[DFT-r2SCAN] Ag2ClF2 [Fddd], Br_Cl, 1 in 6: density of states within about 0.4 eV of the Fermi level = 0.507 states/eV per atom
[DFT-PBEsol] La2Rh3Hg [R-3m]: density of states within about 0.4 eV of the Fermi level = 0.656 states/eV per atom
[rVV10] FeNiSe4 [C2/m], Co_Ni, 1 in 6: density of states within about 0.4 eV of the Fermi level = 0.736 states/eV per atom, spin polarisation near the Fermi level = -38.62 %, net spin moment of the cell = 8.501 μB, largest spin moment on one atom = 1.523 μB
[DFT-r2SCAN] FeRu3P4 [C2]: density of states within about 0.4 eV of the Fermi level = 0.423 states/eV per atom, shear modulus (Hill average) = 49.63 GPa, Young's modulus (Hill average) = 137.6 GPa, highest zone-centre vibration of the computed cell = 426.4 cm⁻¹, Poisson's ratio (Hill average) = 0.386, longitudinal speed of sound in a polycrystal = 5.924 km/s
[DFT (LDA)] Sc4AsTe3 [Cmmm], Si_As, 1 in 4: density of states within about 0.4 eV of the Fermi level = 0.573 states/eV per atom
[DFT-r2SCAN] HfTa4N4 [I4/m]: density of states within about 0.4 eV of the Fermi level = 0.375 states/eV per atom
[rev-vdW-DF2] Hf3Sn2Se5Te5 [P1], Se_i×, 30-atom cell: density of states within about 0.4 eV of the Fermi level = 0.285 states/eV per atom
[rVV10] Pt4S4Se3Te [Pm], Sb_S (site 3 of 4), 1 in 8: density of states within about 0.4 eV of the Fermi level = 0.288 states/eV per atom
[HSE12s] Zr2Ti3VC6 [P4/mmm]: density of states within about 0.4 eV of the Fermi level = 0.188 states/eV per atom
[DFT-PBEsol] double perovskite strontium iron molybdenum oxide [I4/m], Nb_Mo, 1 in 4: density of states within about 0.4 eV of the Fermi level = 0.203 states/eV per atom, spin polarisation near the Fermi level = -72.68 %, net spin moment of the cell = 17 μB, largest spin moment on one atom = 3.662 μB
[r2SCAN+D3(BJ)] 2H-NbSe2 [P63/mmc], S substituting for Se, 1 in 16 (remark: doubtful: the cells may differ in a second way, such as a distortion that only some of them made, so their differences needn't come from the stated change): density of states within about 0.4 eV of the Fermi level = 0.647 states/eV per atom
[DFT-PBEsol] PdNi2Ge2Si [P4mm], v_Ge× (next to 4 Ni, 4 Pd and 1 Si), 24-atom cell: density of states within about 0.4 eV of the Fermi level = 0.501 states/eV per atom
[DFT-PBEsol] LaAuZn2Ge [I4mm]: density of states within about 0.4 eV of the Fermi level = 0.389 states/eV per atom
[DFT (LDA)] Sc7Ge2Te2 [Imm2], neutral Te-on-Ge antisite, 33-atom cell: density of states within about 0.4 eV of the Fermi level = 1.062 states/eV per atom
[DFT-r2SCAN] L12 Ni3In, Cu_In, 1 in 8: density of states within about 0.4 eV of the Fermi level = 0.814 states/eV per atom, spin polarisation near the Fermi level = -53.16 %, net spin moment of the cell = 8.289 μB, largest spin moment on one atom = 0.449 μB
[DFT-r2SCAN] Hf2Ir5Pt [Pbam], neutral Ir vacancy (site 1 of 3), 32-atom cell: density of states within about 0.4 eV of the Fermi level = 0.632 states/eV per atom
[DFT (LDA)] Co4Al3Ge [Pmmm]: density of states within about 0.4 eV of the Fermi level = 0.573 states/eV per atom, spin polarisation near the Fermi level = 18.71 %, largest spin moment on one atom = 0.416 μB
[DFT-PBEsol] V3Te [Pm-3n], Cr_V, 1 in 24: density of states within about 0.4 eV of the Fermi level = 0.666 states/eV per atom
[optB86b-vdW] Cu3Au-type PdCu3: density of states within about 0.4 eV of the Fermi level = 0.388 states/eV per atom
[DFT-HSE06] HfNb5C3N3 [P3m1], v_N× (site 1 of 3), 48-atom cell: density of states within about 0.4 eV of the Fermi level = 0.275 states/eV per atom
[r2SCAN+D3(BJ)] ZrTiSe2Te2, Br substituting for Te (site 4 of 4) in a sheet, 1 in 12 (remark: doubtful): density of states within about 0.4 eV of the Fermi level = 0.434 states/eV per atom
[r2SCAN+SOC] LaRu2Si2N [I4/mmm], Ge_Si, 5.56% Ge: density of states within about 0.4 eV of the Fermi level = 0.333 states/eV per atom
[MS-PBEl] Hf2TiMoC2N2 [C2]: density of states within about 0.4 eV of the Fermi level = 0.341 states/eV per atom
[DFT-HSE06] La4AgZn2Al [R-3m]: density of states within about 0.4 eV of the Fermi level = 0.772 states/eV per atom
[DFT (LDA)] Sc2CoNiGa10 [P4/mmm], v_Ga× (next to 7 Ga, 2 Ni and 2 Sc), 28-atom cell: density of states within about 0.4 eV of the Fermi level = 0.342 states/eV per atom
[BEEF-vdW] MnAl [P4/mmm], Hg substituting for Al, 1 in 16: density of states within about 0.4 eV of the Fermi level = 0.586 states/eV per atom, spin polarisation near the Fermi level = -40.58 %, net spin moment of the cell = 37.28 μB, largest spin moment on one atom = 2.393 μB
[DFT-PBEsol] TaNbN2 [P3m1], O_N (site 3 of 8), 3.12% O: density of states within about 0.4 eV of the Fermi level = 0.176 states/eV per atom
[HISS] La2Pd4As3P [P-4m2], Ag_Pd (site 1 of 3), 1 in 16: density of states within about 0.4 eV of the Fermi level = 0.255 states/eV per atom
[HSEsol] MoW2O8 [Amm2], N_O (site 2 of 6), 12.5% N: density of states within about 0.4 eV of the Fermi level = 0.101 states/eV per atom
[r2SCAN+SOC] Mg3Zr4 [P63/m], Sn substituting for Mg, 1 in 12: density of states within about 0.4 eV of the Fermi level = 0.767 states/eV per atom
[DFT-HSE06] Ga3S4 [I41/amd]: density of states within about 0.4 eV of the Fermi level = 0.232 states/eV per atom
[r2SCAN+rVV10+SOC] Ti2PdSi2 [C2/m]: density of states within about 0.4 eV of the Fermi level = 0.574 states/eV per atom